Calculated properties

| Crystal | Space group | System | Method | Remark | Result |
|---|---|---|---|---|---|
| La3IrNi2Sn3 | P31m, trigonal | neutral vacancy on the Sn sublattice (V_{Sn}), simulation box of 27 atoms | r2SCAN | - | mean outward displacement of first-shell atoms from the defect site 0.247 Å; maximum host-atom displacement 0.350 Å |
| Mg4Ag5Bi | P4/mmm, tetragonal | substitutional Sb on the Bi site (Sb_{Bi}), substituted fraction x = 1/4 | LDA | doubtful | electronic density of states near the Fermi level (within about 0.4 eV) 0.279 states/eV per atom |
| Ir2Pt | I4/mmm, tetragonal | (100)-oriented surface, 9.6 Å thin film | r2SCAN+SOC | - | electronic density of states near the Fermi level (within about 0.2 eV) 1.256 states/eV per atom |
| PdPtNi6B4 | Amm2 | - | r2SCAN | - | electronic density of states near the Fermi level (within about 0.4 eV) 0.573 states/eV per atom; energy relative to the composition-weighted average of PdNi3B2 and PtNi3B2 in their Fmm2 forms -0.475 meV atom⁻¹ |